Computed values

Ag2K3RbSb2 (Pm), neutral point defect v_K (site 3 of 3), 32-atom cell, from the pure elements / r2SCAN meta-GGA / formation energy 1.81 eV